formula  system  functional  remark  result
amorphous SiO2 with 4.1 OH per nm²  reaction O-H* + O-Zr(OH)3* → (O)2Zr(OH)2* + H2O (condensation; following O-H* + ZrCl4 → O-ZrCl3* + HCl and then O-ZrCl3* + H2O → O-ZrCl2(OH)* + HCl and then O-ZrCl2(OH)* + H2O → O-ZrCl(OH)2* + HCl and then O-ZrCl(OH)2* + H2O → O-Zr(OH)3* + HCl; the grafted Zr is bonded to one O and one OH of the surface), 1.45 nm² cell  HSE06-D3(BJ)//r2SCAN+rVV10  one patch of a glass that a learned potential made  calculated energy gap of the unreacted thin slab including surface states 6.85 eV; highest occupied level of the slab relative to the vacuum level before the reaction -8.37 eV; lowest unoccupied orbital energy of the unreacted slab on the vacuum scale -1.52 eV; calculated thin-slab band gap including surface states at the transition state 7.11 eV
NH$_2$/NH-terminated β-Si$_3$N$_4$(0001) (6.0 and 6.0 nm⁻², respectively)  reaction N-GaEt2* + NH3 + NH3 → N-GaEt(NH2)* + C2H6 + NH3 (co-reactant's ligand exchange; following N-H* + GaEt3 → N-GaEt2* + C2H6; the grafted Ga is bonded to one N and one NH2 of the surface), in-plane supercell area of 1.50 nm²  HSE06-D3(BJ)//r2SCAN+rVV10  other bonds change too  calculated energy gap of the reacted thin slab including surface states once any gaseous product has left 4.05 eV; top of the slab's occupied states referenced to vacuum after the step once any gaseous product has left -4.86 eV; E$_{LUMO}$ of the reacted slab vs. vacuum (any gas-phase product removed) -0.81 eV
GaN(10$\bar{1}$0) surface with one NH$_2$ on every surface Ga atom and one H on every surface N atom  etch step *Ga + *NH2 + HF(g) + HF(g) → *Ga-F + HF(g) + NH3(g) (HF turning NH2 into NH3, with a second HF as the proton's relay), simulation cell of 0.99 nm²  HSE06-D3(BJ)//r2SCAN+rVV10  -  calculated E$_{gap}$ (thin slab, incl. surface states, before reaction) 3.57 eV; highest occupied level of the slab relative to the vacuum level before reaction -5.73 eV; slab conduction band minimum (CBM) including surface states, relative to vacuum, before reaction -2.15 eV; calculated thin-slab E$_{gap}$ incl. surface states after reaction and desorption of any volatile product 3.58 eV; top of the slab's occupied states relative to vacuum at the end of the step, with any evolved gas removed -6.05 eV; E$_{LUMO}$ − E$_{vac}$ of the slab (after the step, any gaseous product desorbed) -2.48 eV
(2×1)-reconstructed Si(100) surface with each dimer atom capped by a single H  etch step (*Si)2(*SiH)Si• + HCl(g) → (*Si)2(*SiH)SiCl + H(g) (the dangling bond taking Cl from HCl), simulation cell of 1.18 nm²  HSE06-D3(BJ)//r2SCAN+rVV10  its k-points omit Γ, so the gap may be too wide  calculated E$_{gap}$ (thin slab, incl. surface states, before reaction) 1.47 eV; highest occupied level of the slab relative to the vacuum level before reaction -5.29 eV; slab conduction band minimum (CBM) including surface states, relative to vacuum, before reaction -3.82 eV; calculated band gap of the thin slab at the transition state, including surface states 1.92 eV; calculated thin-slab E$_{gap}$ incl. surface states after reaction and desorption of any volatile product 2.10 eV; top of the slab's occupied states relative to vacuum at the end of the step, with any evolved gas removed -5.71 eV
hydroxylated monoclinic ZrO2(-111), with 4.5 bridging OH per nm²  reaction O-Ti(OiPr)3* + H2O → O-Ti(OH)(OiPr)2* + iPrOH (co-reactant's ligand exchange; following O-H* + Ti(OiPr)4 → O-Ti(OiPr)3* + iPrOH; the grafted Ti is bonded to two O of the surface), 1.33 nm² cell  HSE06-D3(BJ)//r2SCAN+rVV10  -  calculated energy gap of the unreacted thin slab including surface states 5.37 eV; highest occupied level of the slab relative to the vacuum level before the reaction -6.80 eV; lowest unoccupied orbital energy of the unreacted slab on the vacuum scale -1.43 eV; calculated thin-slab band gap including surface states at the transition state 4.79 eV; calculated energy gap of the reacted thin slab including surface states once any gaseous product has left 5.39 eV; top of the slab's occupied states referenced to vacuum after the step once any gaseous product has left -6.94 eV
otherwise H-covered AlN(0001)  reaction SiH2Cl2(g) + NH2* → NH(SiH2Cl)* + HCl(g) (exchange with a surface group; the molecule's Si atom gives one of its own H atoms to the leaving group, and takes the surface's) at a surface Al atom, H on three top atoms in four, a neighbouring Al bears H, 1.00 nm² cell  HSE06-D3(BJ)//r2SCAN+rVV10  its k-points omit Γ, so the gap may be too wide; the surface rearranged as it relaxed  calculated energy gap of the unreacted thin slab including surface states 5.01 eV; highest occupied level of the slab relative to the vacuum level before the reaction -8.07 eV; lowest unoccupied orbital energy of the unreacted slab on the vacuum scale -3.06 eV; calculated energy gap of the reacted thin slab including surface states once any gaseous product has left 4.81 eV; top of the slab's occupied states referenced to vacuum after the step once any gaseous product has left -7.58 eV; E$_{LUMO}$ of the reacted slab vs. vacuum (any gas-phase product removed) -2.77 eV
Ge(100)-(2×1) fully covered by OH–Ge–Ge–H dimers, all oriented the same way within the row  etch step (*Ge)2(*GeH)Ge(OH) + HBr(g) → (*Ge)(*GeH)GeBr(OH) + *GeH (HBr breaking the Ge-Ge back bond), reactive Ge, pre-reaction bond lengths O 1.80, Ge 2.44, Ge 2.45, Ge 2.52 Å, 2.44 Å bond broken, 1.28 nm² supercell  HSE06-D3(BJ)//r2SCAN+rVV10  its k-points omit Γ, so the gap may be too wide  calculated E$_{gap}$ (thin slab, incl. surface states, before reaction) 1.77 eV; highest occupied level of the slab relative to the vacuum level before reaction -5.32 eV; slab conduction band minimum (CBM) including surface states, relative to vacuum, before reaction -3.55 eV; calculated thin-slab E$_{gap}$ incl. surface states after reaction and desorption of any volatile product 1.79 eV; top of the slab's occupied states relative to vacuum at the end of the step, with any evolved gas removed -5.64 eV; E$_{LUMO}$ − E$_{vac}$ of the slab (after the step, any gaseous product desorbed) -3.84 eV
bare rutile GeO$_2$(110) slab  etch step (*O)GeCl4 → the surface without it + GeCl4(g) (GeCl4 leaving; once the site has reacted with 4 HCl), simulation cell of 1.07 nm²  r2SCAN+rVV10  sensitive to the slab's thickness  calculated E$_{gap}$ (thin slab, incl. surface states, before reaction) 1.64 eV; calculated thin-slab E$_{gap}$ incl. surface states after reaction and desorption of any volatile product 2.30 eV
hydroxylated α-Al$_2$O$_3$(0001) surface with 15.3 nm⁻² of bridging OH  reaction O-H* + (O)2Zr(C5H5)(NMe2)* → (O)3Zr(C5H5)* + HNMe2 (later ligand exchange; following O-H* + ZrCp(NMe2)3 → O-Zr(C5H5)(NMe2)2* + HNMe2 and then O-H* + O-Zr(C5H5)(NMe2)2* → (O)2Zr(C5H5)(NMe2)* + HNMe2; the grafted Zr is bonded to three O of the surface), in-plane supercell area of 1.37 nm²  HSE06-D3(BJ)//r2SCAN+rVV10  the proton has already passed before the step; the starting fragment isn't quite the equation's  calculated energy gap of the unreacted thin slab including surface states 5.09 eV; highest occupied level of the slab relative to the vacuum level before the reaction -5.95 eV; lowest unoccupied orbital energy of the unreacted slab on the vacuum scale -0.86 eV; calculated energy gap of the reacted thin slab including surface states once any gaseous product has left 5.49 eV; top of the slab's occupied states referenced to vacuum after the step once any gaseous product has left -6.47 eV; E$_{LUMO}$ of the reacted slab vs. vacuum (any gas-phase product removed) -0.98 eV
monolayer MoS2, with one top S in 16 missing  reaction H2 → H* + H* (dissociative adsorption), 1.40 nm² cell  r2SCAN+rVV10  its k-points omit Γ, so the gap may be too wide  calculated energy gap of the unreacted thin slab including surface states 1.22 eV
hydroxylated m-HfO$_2$($\bar{1}$11) (2.3 terminal OH, 2.3 bridging OH and 2.3 H$_2$O nm⁻²)  reaction O-H* + TiCl4 → O-TiCl3* + HCl (first ligand exchange), in-plane supercell area of 1.31 nm²  HSE06-D3(BJ)//r2SCAN+rVV10  -  calculated energy gap of the unreacted thin slab including surface states 5.85 eV; highest occupied level of the slab relative to the vacuum level before the reaction -7.28 eV; lowest unoccupied orbital energy of the unreacted slab on the vacuum scale -1.43 eV
4H-SiC(0001) with a monolayer of OH bonded atop the surface Si atoms, one per Si  reaction O-H* + AlMe3 → O-AlMe2* + CH4 (first ligand exchange), in-plane supercell area of 0.98 nm²  r2SCAN+rVV10  on the hexagonally stacked one of this polytype's two terraces  calculated energy gap of the unreacted thin slab including surface states 2.78 eV; calculated thin-slab band gap including surface states at the transition state 2.77 eV; calculated energy gap of the reacted thin slab including surface states once any gaseous product has left 2.57 eV
H-covered InP(001)-2×2  reaction Sb2(g) → Sb2* (adsorption of a growth species), one H on each dimer, 1.39 nm² cell  HSE06-D3(BJ)//r2SCAN+rVV10  its k-points omit Γ, so the gap may be too wide  calculated E$_g$,slab before adsorption, surface states included 1.90 eV; energy of the highest occupied slab level before adsorption, vacuum-referenced -5.30 eV; lowest empty level of the slab prior to adsorption, with respect to the vacuum level -3.40 eV; calculated gap of the adsorbate-covered slab, surface states included 1.35 eV; HOMO energy of the slab with the adsorbed molecule vs. vacuum -5.14 eV; LUS of the slab with the adsorbed molecule vs. E$_{vac}$ -3.79 eV
bare (110) face of AlAs  reaction Sb(CH3)3(g) → Sb(CH3)2* + CH3* (dissociative adsorption; Sb(CH3)2 goes to the As atom and CH3 to the Al atom) at two bonded surface atoms (bare Al and bare As), in-plane supercell area of 1.36 nm²  HSE06-D3(BJ)//r2SCAN+rVV10  its k-points omit Γ, so the gap may be too wide  calculated energy gap of the unreacted thin slab including surface states 2.20 eV; highest occupied level of the slab relative to the vacuum level before the reaction -6.00 eV; lowest unoccupied orbital energy of the unreacted slab on the vacuum scale -3.81 eV; calculated thin-slab band gap including surface states at the transition state 1.74 eV; calculated thin-slab E$_g$ including surface states in the adsorbed-product state 2.23 eV
H-terminated Si(001)-(2×1) slab with both in-plane lattice constants changed by −3.0%  neutral N atom on Si's site, in-plane supercell area of 2.22 nm²  HSE06-D3(BJ)//r2SCAN+rVV10  includes a rearrangement of the surface; its k-points omit Γ, so the gap may be too wide  calculated gap of the thin slab with its surface states (with N in the third atomic layer (between the dimer rows)) 1.26 eV; highest occupied level of the slab (with N in the third atomic layer (between the dimer rows), relative to vacuum) -5.12 eV; lowest unoccupied level of the slab (with N in the third atomic layer (between the dimer rows), relative to vacuum) -3.86 eV; calculated gap of the thin slab with its surface states (with N in the third atomic layer (under a dimer row)) 1.43 eV; highest occupied level of the slab (with N in the third atomic layer (under a dimer row), relative to vacuum) -5.04 eV; lowest unoccupied level of the slab (with N in the third atomic layer (under a dimer row), relative to vacuum) -3.61 eV